{"compound": "oxygen vacancy near the a-HfO2/a-Al2O3 interface", "system": "distance to interface 1 = 5.5 Å, in a-HfO2, Hf coordination number 3", "method": "TASK", "remark": "one site in one model; a metastable level in HSE06; not converged with the cell's size; a lower structure may be missing; the same calculation in HSE06 missed its lab check", "(+2/+1) charge transition level above the VBM of amorphous HfO2 [eV]": 4.21}
{"compound": "an O vacancy with added F near the interface of amorphous HfO2 on amorphous SiO2", "system": "2.7 Å into the amorphous HfO2 from interface 1", "method": "HISS", "remark": "one site in one model; a metastable level in HSE06; the glass itself may hold the carrier; the same calculation in HSE06 missed its lab check", "(+1/0) charge transition level above the VBM of amorphous HfO2 [eV]": 5.52}